mBEEF gives Ba2ZrO2Se2 [No. 139] an enthalpy of formation of -2.75 eV atom⁻¹. r²SCAN gives TiCuAg3Al [Amm2] an enthalpy of formation of -0.03 eV atom⁻¹. OFR2 predicts that Pb2SnMgTe4 [R-3m] (remark: doubtful: it includes the strain energy of another functional's geometry) has an enthalpy of formation of -0.50 eV atom⁻¹. MACE-MPA-0 (machine-learned potential) gives BaPbSnBiO6 [F-43m] an enthalpy of formation of -1.71 eV atom⁻¹. PET-OMat-S (machine-learned potential) gives Sc3RhCo2 [No. 139] (I4/mmm site ordering, fraction of unlike pairs = 56%) an enthalpy of formation of -0.56 eV atom⁻¹. RPA@r²SCAN predicts that AlInSe2 [No. 160] has an enthalpy of formation of -0.79 eV atom⁻¹. PBEsol predicts that MoMnNi2 [No. 139] has an enthalpy of formation of -0.05 eV atom⁻¹. TPSS predicts that Ca2Al2SiGeO8F2 [No. 5] (remark: doubtful: it includes the strain energy of another functional's geometry) has an enthalpy of formation of -3.01 eV atom⁻¹. LDA predicts that MgAgGaSe3 [No. 8] (remark: doubtful: it includes the strain energy of another functional's geometry) has an enthalpy of formation of -0.64 eV atom⁻¹. MACE-MPA-0 (machine-learned potential) predicts that TiMn2Mg [P4/mmm] has an enthalpy of formation of 0.09 eV atom⁻¹. LDA gives PbIn2O4 [No. 166] (remark: doubtful: it includes the strain energy of another functional's geometry) an enthalpy of formation of -1.56 eV atom⁻¹. MACE-MPA-0 (machine-learned potential) gives PtCuGaMg [F-43m] an enthalpy of formation of -0.48 eV atom⁻¹.